Relaxed structures from a DFT study of an O vacancy near the interface of Al2O3/SiO2 on Si(001)

They can include metastable forms and reference structures, such as a clean host or a free molecule. Learned potentials proposed many of the starting structures, and made any amorphous part.

A periodic cell (Al84H8O237Si236, charge +2), relaxed in HSE06:
565
Lattice="10.8885 10.8885 0 -10.8885 10.8885 0 -0.3053 0.1939 35.7492" pbc="T T T"
O -5.32 10.991 0.006
Si -3.827 7.071 0.069
Si 7.007 7.115 0.178
Si 1.008 6.606 0.287
Si -1.684 9.38 0.381
Si 9.163 9.385 0.436
Si -6.446 9.929 0.442
Si 6.569 12.05 0.447
Si 1.053 17.424 0.42
Si 3.609 3.681 0.542
Si -1.156 4.358 0.49
Si -4.221 12.117 0.454
Si 3.57 14.471 0.548
Si -1.057 15.167 0.537
Si 1.913 2.023 0.59
Si 4.279 9.974 0.565
Si 1.97 12.701 0.621
Si -5.422 8.138 1.539
Si 2.633 5.502 1.637
Si -2.774 5.569 1.643
Si -0.046 8.238 1.648
Si 5.42 8.2 1.592
Si -2.767 16.397 1.597
Si 5.399 13.629 1.747
Si -5.467 13.661 1.715
Si 2.662 16.293 1.708
Si -0.093 19.078 1.677
Si 0.026 2.787 1.752
Si -8.192 10.949 1.831
Si -2.73 10.922 1.787
Si 8.081 10.907 1.813
Si 0.136 13.624 1.79
Si 2.829 11.054 2.02
Si -4.106 4.165 3.002
Si -6.818 6.827 2.953
Si 4.058 6.848 2.965
Si -4.125 9.518 3.047
Si -4.093 15.055 3.016
Si -1.362 1.387 3.052
Si 1.332 4.184 3.121
Si -1.399 6.892 3.057
Si 6.732 9.515 3.114
Si 1.338 9.575 3.059
Si -1.312 12.279 3.069
Si -1.431 17.718 3.07
Si 1.282 20.411 3.068
Si -6.74 12.332 3.166
Si 1.373 15.015 3.205
Si 4.189 12.362 3.326
Si -0.03 0.038 4.434
Si -2.723 2.793 4.377
Si 2.7 2.792 4.448
Si -5.458 5.508 4.388
Si -0.06 5.515 4.446
Si 5.413 5.503 4.377
Si -8.168 8.177 4.372
Si -2.745 8.221 4.439
Si 2.715 8.196 4.386
Si 8.129 8.19 4.448
Si -2.717 13.662 4.372
Si -5.455 10.864 4.453
Si 0 10.922 4.453
Si -0.059 16.371 4.457
Si 5.479 10.886 4.551
Si 2.75 13.704 4.569
Si -4.068 12.284 5.742
Si -1.389 4.125 5.796
Si -4.102 6.85 5.776
Si 1.352 6.851 5.766
Si -6.837 9.534 5.792
Si 4.055 9.538 5.82
Si -1.378 9.576 5.796
Si -9.545 12.291 5.783
Si 1.358 12.288 5.822
Si 6.862 12.298 5.797
Si -6.8 15.027 5.78
Si -1.396 14.995 5.808
Si 4.111 15.076 5.847
Si -4.122 17.724 5.787
Si 1.348 17.728 5.765
Si -1.386 20.449 5.79
Si -2.744 5.496 7.147
Si 2.705 5.489 7.138
Si -0.002 8.207 7.131
Si -8.183 10.927 7.133
Si -2.732 10.939 7.148
Si -5.43 13.641 7.105
Si 5.479 13.657 7.137
Si -2.753 16.373 7.146
Si 0.001 19.095 7.125
Si -0.005 2.767 7.155
Si -5.455 8.194 7.16
Si 5.429 8.188 7.174
Si 2.71 10.921 7.165
Si 8.185 10.937 7.172
Si -0.008 13.648 7.172
Si 2.709 16.405 7.173
Si -1.339 1.39 8.524
Si -4.093 4.138 8.506
Si 1.361 4.134 8.521
Si -1.355 6.849 8.497
Si 4.056 6.835 8.52
Si -6.828 6.863 8.534
Si 1.357 9.547 8.502
Si -9.529 9.554 8.488
Si -4.08 9.564 8.513
Si 6.81 9.564 8.517
Si -6.794 12.289 8.467
Si -1.363 12.275 8.517
Si 4.102 12.295 8.481
Si -4.109 15.012 8.489
Si 1.361 15.022 8.531
Si -1.358 17.734 8.489
Si -2.707 2.79 9.826
Si -5.478 10.908 9.849
Si -8.118 13.665 9.849
Si -2.721 13.677 9.821
Si -5.479 5.478 9.868
Si 0.006 5.517 9.888
Si -8.185 8.221 9.889
Si -2.695 8.206 9.879
Si 2.705 8.201 9.884
Si -10.87 10.889 9.86
Si 0.003 10.884 9.857
Si 5.416 10.911 9.857
Si 2.77 13.662 9.859
Si -5.482 16.354 9.863
Si 0.002 16.407 9.885
Si -2.695 19.092 9.874
Si -9.461 12.247 11.138
Si 1.42 12.237 11.14
Si -4.104 12.315 11.118
Si 6.79 12.32 11.124
Si -1.366 4.14 11.208
Si -4.102 6.836 11.187
Si -1.372 15.029 11.2
Si -4.101 17.718 11.178
Si 1.366 6.874 11.29
Si -1.294 9.517 11.275
Si 4.066 9.54 11.252
Si -6.824 9.551 11.258
Si -6.821 15.04 11.291
Si 4.068 15.046 11.29
Si 1.361 17.767 11.285
Si -1.295 20.407 11.266
Si 0.096 2.753 12.419
Si -2.716 10.981 12.418
Si 8.176 10.979 12.42
Si 0.091 13.64 12.413
Si -2.772 5.49 12.563
Si 5.442 8.15 12.58
Si -5.453 8.153 12.584
Si -8.186 10.924 12.604
Si 2.698 10.905 12.609
Si -5.4 13.643 12.551
Si 5.492 13.654 12.555
Si -2.772 16.378 12.559
Si 2.698 5.531 12.695
Si 2.694 16.421 12.69
Si 0.061 8.183 12.767
Si 0.049 19.073 12.757
Si -1.31 1.448 13.699
Si -4.057 9.63 13.745
Si -1.307 12.332 13.699
Si 6.836 9.627 13.75
Si 1.265 4.093 13.937
Si -6.796 12.314 13.871
Si 4.09 12.311 13.856
Si 1.262 14.979 13.932
Si -4.049 4.088 13.979
Si -1.411 6.734 14.007
Si -4.043 14.963 13.962
Si -1.418 17.625 14.012
Si -6.757 6.837 14.102
Si 4.146 6.833 14.102
Si -9.465 9.636 14.142
Si 1.44 9.617 14.178
Si -2.244 3.065 15.09
Si -2.524 8.515 15.077
Si -5.513 10.82 15.106
Si 5.378 10.829 15.099
Si -2.241 13.95 15.087
Si -2.528 19.403 15.1
Si -0.577 4.867 15.211
Si -0.341 10.833 15.216
Si 10.542 10.835 15.211
Si 2.896 13.841 15.169
Si -7.989 13.852 15.176
Si -0.577 15.755 15.207
Si -5.649 15.993 15.344
Si 3.189 8.543 15.447
Si -7.736 8.565 15.403
O -1.304 9.536 15.362
Si 5.221 16.004 15.363
O -1.305 20.424 15.37
O -6.541 9.645 15.589
O 4.356 9.656 15.595
O -6.884 14.969 15.597
O 3.996 14.962 15.591
H -4.869 11.427 16.297
H 6.026 11.447 16.282
O -2.602 13.124 16.477
O 8.287 13.116 16.475
H -0.186 5.189 16.611
O -3.178 8.337 16.568
O 7.716 8.342 16.601
O 2.328 13.244 16.578
O -8.567 13.268 16.586
H -0.186 16.074 16.608
O -0.453 0.665 16.683
O -0.46 11.554 16.685
O -5.087 16.236 16.85
O -5.143 5.364 16.884
O -8.051 8.21 16.985
O 2.963 8.151 17.041
Si -1.702 12.23 17.504
Si 9.19 12.225 17.5
O -3.021 6.237 18.032
Si -2.808 7.816 18.024
O -3.005 17.124 18.063
Si -2.794 18.702 18.053
O -7.05 10.405 18.228
O 3.867 10.382 18.239
Si -8.307 13.279 18.168
Si 2.588 13.251 18.16
Si -4.393 5.418 18.303
O -2.563 11.171 18.347
O 8.332 11.161 18.344
Si -4.379 16.292 18.287
Si -7.664 8.913 18.385
Si 3.292 8.883 18.444
O -1.067 2.428 18.514
O -6.738 12.899 18.533
O 4.159 12.878 18.528
O -1.064 13.32 18.518
O -1.317 8.038 18.614
O -1.299 18.93 18.628
O 2.32 3.841 18.861
O -9.256 12.191 18.882
O 1.642 12.16 18.876
O 2.322 14.701 18.851
O -3.944 4.015 18.974
O -3.933 14.898 18.974
O -3.808 8.653 19.108
O 7.102 8.634 19.168
O 1.87 9.014 19.234
O -9.053 9.069 19.227
Si -6.556 11.49 19.297
Si 4.35 11.477 19.304
O 5.682 6.136 19.419
O -6.713 8.198 19.417
O -5.169 6.149 19.471
O 4.234 8.264 19.556
Al -3.281 10.35 19.676
Al 7.626 10.352 19.683
O -5.048 11.13 19.871
O 5.858 11.124 19.884
Al -5.175 7.766 20.012
Si -0.93 2.708 20.069
Al 5.76 7.702 20.078
Si -0.925 13.598 20.074
Si -1.209 8.005 20.241
O 0.106 3.907 20.289
O 0.121 14.789 20.296
Si -1.184 18.9 20.255
Si 1.72 4.032 20.356
Si 1.737 14.903 20.35
Si -3.805 3.795 20.567
O -1.716 9.53 20.607
O 9.209 9.541 20.618
Al -9.339 11.909 20.572
Al 1.547 11.897 20.569
Si -3.799 14.687 20.571
O -7.394 11.586 20.737
O 3.508 11.572 20.738
O -0.329 1.326 20.822
O -2.339 3.083 20.754
O 0.265 7.88 20.85
Si 1.565 8.767 20.768
O -0.333 12.206 20.819
O -2.33 13.983 20.764
Si 1.58 19.66 20.762
O -1.949 6.783 20.903
O -1.942 17.691 20.918
O 0.293 18.752 20.858
O 2.151 5.415 20.973
O -4.967 13.705 21.047
O 5.918 13.701 21.048
O 2.2 16.281 20.957
O 2.161 13.533 21.244
O 2.156 2.666 21.25
O -3.078 11.345 21.278
O 7.817 11.334 21.29
Al -4.634 12.063 21.39
Al 6.265 12.065 21.403
O -9.499 10.263 21.492
O 1.396 10.261 21.488
Al -1.394 10.956 21.631
Al 9.508 10.968 21.644
O -3.709 15.931 21.64
O -3.7 5.025 21.654
O -4.899 8.168 21.663
O 6.074 7.904 21.783
O 2.521 8.148 21.946
O 2.57 19.042 21.912
Al -2.043 5.598 22.156
Al 2.855 6.379 22.188
Al -7.324 12.811 22.222
Al 3.569 12.778 22.216
Al -2.066 16.507 22.168
Al 2.898 17.265 22.163
O 4.478 5.829 22.521
O 4.524 16.71 22.528
O -5.73 12.023 22.765
O 5.17 12.012 22.774
O -0.989 4.505 22.916
O -0.995 15.42 22.913
Al -8.536 9.926 23.039
Al 2.366 9.886 23.048
Al -4.618 16.859 23.027
Al -4.574 5.884 23.082
Al -5.309 8.634 23.227
O -0.876 10.836 23.238
Al 5.594 8.606 23.265
O 10 10.873 23.256
O -8.271 11.703 23.372
O 2.632 11.673 23.381
O 4.064 9.504 23.543
O 3.379 14.013 23.537
O -2.783 6.395 23.567
O -6.854 9.52 23.62
O -7.504 14.04 23.557
O -2.797 17.312 23.578
O 2.351 5.822 23.804
O 2.352 16.683 23.761
Al 4.033 4.763 23.937
Al 4.038 15.613 23.91
O -4.475 9.989 24.083
O 6.42 9.979 24.104
O -4.99 15.439 24.055
O 5.915 15.369 24.073
Al -5.924 11.013 24.161
Al 4.939 10.979 24.154
O 0.523 13.318 24.237
O 0.529 2.445 24.273
O -5.023 7.267 24.254
O 5.833 7.264 24.324
Al -0.733 3.729 24.4
Al -0.757 14.588 24.367
Al -0.682 1.141 24.492
O -0.123 7.513 24.499
Al -0.68 12.007 24.463
Al 2.227 13.043 24.506
Al -8.654 13.065 24.52
O -0.117 18.384 24.481
O -9.22 9.416 24.589
O 1.687 9.404 24.619
Al -1.855 7.183 24.808
Al 1.045 17.107 24.812
Al -1.841 18.075 24.806
O -1.892 2.351 24.937
Al 1.066 6.269 24.869
O -1.908 13.207 24.88
O -2.034 8.922 25.043
O -2.007 19.806 25.064
Al -0.118 9.247 25.239
Al -0.094 20.126 25.244
O -0.04 15.795 25.44
O -0.027 4.959 25.454
Al -3.55 9.603 25.534
Al 7.369 9.616 25.544
Al -7.672 9.385 25.556
O 4.143 4.722 25.724
Al 3.16 9.382 25.674
O 4.188 10.935 25.747
O -10.993 11.016 25.742
O -6.678 10.975 25.742
O -0.098 11.029 25.733
O 4.132 15.559 25.683
O -7.097 7.729 25.83
Al -4.917 15.138 25.778
Al 5.97 15.094 25.806
Al -5.448 7.165 25.975
Al 5.449 7.199 26.046
O 3.811 7.779 25.963
O -5.079 13.223 25.976
O 5.825 13.163 25.986
Al -3.236 12.998 26.184
O 2.688 13.047 26.22
Al 7.678 12.98 26.246
O -8.198 13.058 26.231
O -3.206 11.106 26.314
O 7.763 11.094 26.347
O -3.22 14.811 26.328
O -3.257 3.883 26.447
O -2.009 6.735 26.539
O 1.505 17.399 26.5
O 1.543 6.547 26.556
O -4.652 8.649 26.614
O -1.921 17.617 26.569
O -4.551 5.827 26.675
O 6.323 8.655 26.66
O -4.536 16.734 26.733
Al -6.532 12.606 26.817
Al 4.354 12.57 26.806
O -0.136 9.067 27.059
O -0.088 19.941 27.08
Al 0.323 5.353 27.234
O -8.319 9.21 27.216
Al 3.369 15.553 27.221
Al 0.317 16.187 27.202
Al 3.372 4.702 27.271
Al -2.877 5.368 27.33
O 2.501 9.211 27.329
Al -2.863 16.258 27.268
Al 2.72 18.326 27.38
Al -10.66 10.987 27.462
Al 0.188 10.964 27.472
O 1.691 4.222 27.58
Al 2.689 7.45 27.555
O 1.696 15.092 27.584
O -0.011 2.046 27.71
Al -1.272 7.929 27.741
O -0.032 12.97 27.702
O -1.19 4.51 27.85
Al -1.21 18.801 27.772
Al 1.712 2.409 27.885
O -2.786 12.781 27.932
Al 1.696 13.277 27.877
O -1.239 15.411 27.868
O 3.986 17.075 27.871
O 3.985 6.213 27.985
O 8.181 12.745 27.993
O -6.693 14.191 28.015
O 4.217 14.182 27.976
Al -2.775 10.947 28.059
Al 8.204 10.924 28.094
O -9.08 11.438 28.087
O 1.779 11.457 28.084
O -2.701 8.92 28.214
O 8.284 8.923 28.298
Al -1.371 2.854 28.428
Al -4.476 8.754 28.412
Al -7.796 10.315 28.424
O -6.501 11.585 28.398
O 4.392 11.583 28.404
Al -1.423 13.709 28.415
O -0.302 6.623 28.511
Al 6.46 8.811 28.455
Al 3.055 10.346 28.5
O -0.185 17.466 28.602
O -1.113 10.875 28.711
O 9.878 10.838 28.796
O -6.256 9.035 28.862
O 4.654 9.036 28.873
O -4.212 10.696 29.049
O 6.715 10.704 29.002
O 2.364 18.126 29.21
O -2.795 5.717 29.346
O -4.82 7.139 29.377
O 2.361 7.221 29.423
O -2.732 16.736 29.439
O 6.181 7.301 29.511
Al -6.725 6.707 29.595
O 2.266 2.721 29.697
Al -0.96 5.281 29.676
Al 4.175 6.731 29.709
Si -5.433 11.569 29.718
Si 5.499 11.579 29.696
O 2.332 13.57 29.732
Al 4.09 14.143 29.736
Al -1.071 16.066 29.69
Al -6.84 14.144 29.789
O -1.622 14.349 30.047
O -1.482 3.498 30.065
O 0.715 15.545 30.098
O 0.844 4.84 30.235
O -8.128 9.785 30.156
O 2.862 9.884 30.215
O -5.534 13.067 30.249
O 5.409 13.089 30.203
Al 1.151 17.314 30.195
O 4.185 5.017 30.432
Si -3.779 6.461 30.445
Si -0.934 10.691 30.35
Si 10.152 10.867 30.404
O 4.051 15.892 30.375
Si -6.615 9.195 30.487
Si 4.345 9.239 30.506
Si -3.596 17.604 30.54
O -1.169 9.126 30.616
Al 1.266 6.686 30.746
O 0.565 11.008 30.68
O -10.149 11.33 30.767
O -0.431 20.113 30.817
O -5.858 10.546 30.94
O 5.183 10.552 30.933
Si 1.37 14.247 30.936
Si 1.406 3.453 30.956
O -0.602 6.587 31.027
O -1.969 11.696 30.99
O -0.508 17.477 31.035
O -6.542 7.763 31.103
O 9.044 11.725 31.094
O 4.366 7.822 31.178
Al -9.477 9.841 31.224
O -2.697 18.811 31.213
O -3.014 7.602 31.282
Al -1.428 2.517 31.541
Al 1.721 10.112 31.52
Al -1.491 13.301 31.471
Si -1.462 7.871 31.559
Si -1.149 18.824 31.64
O -4.4 5.614 31.68
O 0.233 13.48 31.696
O 2.12 17.21 31.659
O 0.278 2.786 31.838
O -4.143 16.827 31.844
O 2.776 3.595 31.9
Si 3.242 16.128 31.886
Si 3.451 5.074 31.976
O 2.3 6.13 32.029
O 1.214 8.423 31.951
O 2.546 14.666 31.997
O 1.702 19.865 32.623
O -2.634 2.868 32.666
O 2.591 10.968 32.72
O -2.595 13.756 32.657
O 4.299 16.42 33.043
O 4.566 5.266 33.084
O -1.066 8.081 33.11
Si -4.981 5.57 33.231
O -0.733 19.068 33.178
Si -4.785 16.567 33.337
Si 0.503 8.386 33.451
Si 0.747 19.418 33.825
O 6.367 15.08 33.893
O 0.623 9.91 33.964
Si -3.096 14.073 34.104
Si 7.604 14.05 34.064
O -4.098 15.334 34.066
Si 1.987 10.802 34.184
O -4.593 6.732 34.316
O 6.179 6.88 34.418
O 1.111 7.383 34.549
O 1.305 18.227 34.738
O -7.664 10.039 34.798
O -9.337 12.34 34.821
O 7.001 12.77 34.845
O -3.889 12.857 34.819
O 0.631 20.75 34.779
O 1.538 12.185 34.88
H -7.29 14.967 34.857
H 3.599 14.96 34.886
O -2.131 3.83 34.972
H -1.469 10.302 34.96
H 9.283 10.332 34.993
O -1.84 14.477 35.023
O 2.977 9.858 35.061
Si -9.034 10.803 35.211
O -3.061 8.458 35.548
O 7.814 8.449 35.612
O -0.381 5.634 35.67
O 5.131 11.164 35.72
O -0.353 16.509 35.703
